compound, symmetry, method, remark, energy of mixing from Sc2PtCdZn2 and Sc2PdCdZn2 in the Amm2 structure [meV/atom]
Sc4PdPtCd2Zn4, "Cm, monoclinic", DFT (PBE), doubtful: it includes the strain energy of another functional's geometry, 0.390